First-principles data

[r2SCAN+rVV10] clean Ni(100) slab, etch step CH3F(g) → CH3 (on 2 Ni) + F (on 2 Ni) (CH3F breaking its C-F bond), lateral cell area of 0.96 nm²: q_TS(C) of the reacting atom (Bader) = 0.08 e, q_TS(F) of the reacting atom (Bader) = -0.66 e
[r2SCAN+rVV10] clean TiN(111), Ti-terminated, etch step CF4(g) → CF3 (on 3 Ti) + F (on 3 Ti) (CF4 breaking its C-F bond), lateral cell area of 0.93 nm² (remark: r2SCAN+rVV10's magnetism here may be an artefact): q_TS(C) of the reacting atom (Bader) = 2.46 e, q_TS(F) of the reacting atom (Bader) = -0.73 e